Simulation summary

Q: What does HSE give for Hg3SbBr3 [Pm]?
A: The calculated E_g (direct) is 1.13 eV, the calculated E_g^SOC is 1.14 eV and the calculated lowest direct energy gap with spin–orbit effects is 1.14 eV.

Task: estimate the HSE result for CsKTcF6 [P-31c].
Answer: calculated E_g (direct) 5.93 eV